Computed values

Q: What does GGA-PBEsol give for Zn2LuSbO6 in R3?
A: The enthalpy of formation is -2.05 eV atom⁻¹.

Task: estimate the GGA-PBEsol result for Tl2InBr4Cl in I4mm.
Answer: enthalpy of formation -0.95 eV atom⁻¹

Task: estimate the GGA-PBEsol result for TaVCo2 in P21/m.
Answer: enthalpy of formation -0.18 eV atom⁻¹

Task: estimate the MACE-MPA-0 (machine-learned potential) result for Mn2CrGeS6 in R3 (remark: without LO-TO splitting).
Answer: maximum zone-center phonon frequency (no LO-TO splitting) 280 cm⁻¹

Q: What does M11-L give for Nb6MoRu in I4/mmm (+2.4% shear strain between [110] and [001])?
A: The DOS near EF (about ±0.2 eV) is 0.671 states/eV per atom.

Q: What does GFN1-xTB (tight binding) give for Ge8SiC7 in P3m1 (at 1 GPa)?
A: The average volume per atom is 14.0 Å3/atom.

Task: estimate the HSE12 result for C4H6N2S3 in P21/c.
Answer: me* 2.76 m₀

Task: estimate the WC result for FeGeAl in I4mm (remark: doubtful: it includes the strain energy of another functional's geometry).
Answer: enthalpy of formation -0.18 eV atom⁻¹

Q: What does PET-OMat-S (machine-learned potential) give for Fe3Mn in Pmma (ε_[100] = +4.5%, uniaxial)?
A: The average volume per atom is 11.5 Å3/atom.

Q: What does GGA-PBEsol give for Fe5Si in P-62m (+1% biaxial strain parallel to (0001), zero out-of-plane strain)?
A: The average in-plane normal stress (+ tensile, − compressive) is 6.548 GPa.

Task: estimate the r²SCAN result for CuAg in P21/m.
Answer: bulk modulus K 125 GPa

Q: What does BEEF-vdW give for Ag8Ni in I4/mmm?
A: The enthalpy of formation is 0.08 eV atom⁻¹.

Q: What does r²SCAN give for GdSn in Pm-3m?
A: The average volume per atom is 27.5 Å3/atom.

Q: What does r²SCAN give for Ag6Si2O7 in P2/c?
A: The longest Ag bond length in the first coordination shell is 2.495 angstrom.

Q: What does AM05 give for Mg2CoAl in P63/mmc?
A: The enthalpy of formation is -0.03 eV atom⁻¹.

Q: What does MACE-MPA-0 (machine-learned potential) give for V4W in I4/m (remark: without LO-TO splitting)?
A: The maximum zone-center phonon frequency (no LO-TO splitting) is 259 cm⁻¹.